Calculated properties

r2SCAN+rVV10 gives one monolayer of PbGeTe$_2$ in the SnS structure type, oriented with Ge,Te above and Pb,Te below (uniform polarization reversal at fixed lattice, s is the path length over all atoms) (remark: not checked against measurements) an off-centre displacement of the metal atoms along the armchair axis at s = 0.13 Å of 0.27 Å, an off-centre displacement of the metal atoms along the armchair axis at s = 0.25 Å of 0.20 Å, an off-centre displacement of the metal atoms along the armchair axis at s = 0.38 Å of 0.11 Å, an off-centre displacement of the metal atoms along the armchair axis at s = 0.51 Å of 0.00 Å, an off-centre displacement of the metal atoms along the armchair axis at s = 0.61 Å of -0.08 Å and an off-centre displacement of the metal atoms along the armchair axis at s = 0.7 Å of -0.15 Å.